{"formula": "Ba4IrO7", "sg": "P-1", "xc": "r²SCAN", "largest atomic moment [μB]": 1.14, "magnetisation [T]": 0.00, "lead of parallel spins over the best other order [meV per magnetic atom]": -18}
{"formula": "Ba15Ca8Mo8O48", "sg": "F-43m, #216", "xc": "r²SCAN", "largest atomic moment [μB]": 0.10, "magnetisation [T]": 0.02, "size of the spin polarisation at Fermi level [%]": 91, "lead of parallel spins over the best other order [meV per magnetic atom]": 4.7}
{"formula": "Na4CaPd15", "sg": "P4/mmm, #123", "xc": "r²SCAN", "remark": "the magnetic order is undecided", "largest atomic moment [μB]": 0.19, "magnetisation [T]": 0.08, "size of the spin polarisation at Fermi level [%]": 4, "lead of parallel spins over the best other order [meV per magnetic atom]": 1}
{"formula": "Ce3ON3", "sg": "I-43m", "xc": "r²SCAN", "largest atomic moment [μB]": 0.32, "magnetisation [T]": 0.09, "size of the spin polarisation at Fermi level [%]": 100, "lead of parallel spins over the best other order [meV per magnetic atom]": 6}
{"formula": "Ca2MgV4Si8O22F2", "sg": "C2/m, #12", "xc": "r2SCAN+U", "largest atomic moment [μB]": 2.25, "magnetisation [T]": 0.00, "lead of parallel spins over the best other order [meV per magnetic atom]": -80}
{"formula": "KMg3In5Te12", "sg": "P1, #1", "xc": "r2SCAN+rVV10", "largest atomic moment [μB]": 0.22, "magnetisation [T]": 0.00, "lead of parallel spins over the best other order [meV per magnetic atom]": -19.7}
{"formula": "Ca7Ag24BeF48", "sg": "Cm", "xc": "r²SCAN", "remark": "the magnetic order is undecided", "largest atomic moment [μB]": 0.45, "magnetisation [T]": 0.04, "lead of parallel spins over the best other order [meV per magnetic atom]": -2}
{"formula": "Ir5Sn4I2", "sg": "P-3m1, #164", "xc": "r²SCAN", "remark": "the magnetic order is undecided", "largest atomic moment [μB]": 0.28, "magnetisation [T]": 0.06, "size of the spin polarisation at Fermi level [%]": 10, "lead of parallel spins over the best other order [meV per magnetic atom]": -1}
{"formula": "Mn2Co3Sb4", "sg": "P4_2/m, #84", "xc": "r²SCAN", "largest atomic moment [μB]": 3.68, "magnetisation [T]": 0.75, "size of the spin polarisation at Fermi level [%]": 25, "lead of parallel spins over the best other order [meV per magnetic atom]": 38}
{"formula": "CsNb4O10", "sg": "P2_1/c, #14", "xc": "r²SCAN", "remark": "the magnetic order is undecided", "largest atomic moment [μB]": 0.11, "magnetisation [T]": 0.04, "size of the spin polarisation at Fermi level [%]": 41, "lead of parallel spins over the best other order [meV per magnetic atom]": 3}
{"formula": "Ni16Si7PoO32", "sg": "Cm, #8", "xc": "r2SCAN+U", "remark": "the magnetic order is undecided", "largest atomic moment [μB]": 1.71, "magnetisation [T]": 0.00, "lead of parallel spins over the best other order [meV per magnetic atom]": -5}
{"formula": "PbCu2O4", "sg": "I4_1/a, #88", "xc": "r2SCAN+U", "largest atomic moment [μB]": 0.63, "magnetisation [T]": 0.00, "lead of parallel spins over the best other order [meV per magnetic atom]": -5}